Simulation summary

B2O3 in R-3c, +2% biaxial strain in the (0001) plane by r2SCAN+rVV10 => a 4.447 Å, c-axis lattice parameter 17.57 Å, crystallographic density Dx 2.306 g/cm^3, avg. NN distance rNN 1.375 Å, shortest bond length from B to its first coordination sphere 1.375 Å, maximum first-shell bond length around boron 1.375 Å; vs observed: unstrained B2O3 (amorphous): density 1.85 g/cm³ (annealed glass)
Sc3NiSi3 in C2/m, -4.5% biaxial strain in the (001) plane by GGA-PBE => DOS near EF (about ±0.4 eV) 0.597 states/eV per atom
Cs3Rb5O4 in Cm, Cm order with 42% unlike pairs by GGA-PBEsol => theoretical Eg^dir 0.534 eV
PbO, sheet, +0.5% biaxial strain in its plane by GGA-PBEsol => strain energy 0.136 meV/atom, average in-plane stress σ2D (+ tensile, − compressive) 0.281 N/m
AgLi in Pm-3m, on the lattice of AgMg by GGA-PBE (remark: doubtful) => mean Fermi velocity ⟨vF⟩ 9.034 10⁵ m/s
MgTi in R-3m, on the lattice of MgHf by r²SCAN => DOS near EF (about ±0.2 eV) 0.944 states/eV per atom, mean Fermi velocity ⟨vF⟩ 2.395 10⁵ m/s
CdSn2O5 in Cmcm, -3% biaxial strain in the (001) plane by GGA-PBE => maximum first-shell bond length around cadmium 2.526 Å, strain perpendicular to the (001) plane 2.939 %
HfMoTi2O8 in P422 by GGA-PBE => DOS near EF (about ±0.4 eV) 0.497 states/eV per atom
Ga4P2AsSb in P-42m by MACE-MPA-0+D3(BJ) (machine-learned potential) => Hill-averaged shear modulus GH 38.35 GPa, Young's modulus E in the Hill approximation 98.11 GPa, elastic stiffness c11 107.4 GPa, elastic stiffness c12 55.48 GPa, elastic stiffness c13 57.04 GPa, elastic stiffness c33 112.2 GPa
TiSSe, sheet by r²SCAN => enthalpy of formation -1.40 eV per atom
HfZrSnGeO8 in Pm, -0.5% uniaxial strain along [001] by PET-OMat-S (machine-learned potential) => average volume per atom 12.0 Å3/atom
AuSbS2 in C2/m, at 2 GPa by SCAN => electronic density of states at the Fermi level N(EF) 0.214 states/eV per atom
Sn2SSe in P4/mmm by GGA-PBEsol => average volume per atom 25.0 Å3/atom
TaSbO5 in Cmcm by SevenNet-l3i5 (machine-learned potential) => enthalpy of formation -2.05 eV per atom
hexagonal LaCl3 in P63/m, -2.4% biaxial strain in the (0001) plane by LDA => average volume per atom 24.1 Å3/atom
TaW2MoSe8 in Pmm2 by rev-vdW-DF2 (remark: doubtful: it includes the strain energy of another functional's geometry) => enthalpy of formation -0.62 eV per atom